Calculated properties

Q: What does MN15-L give for Al2 In1 N1 P2 (P3m1, #156)?
A: The electron effective mass is 0.13 m_e.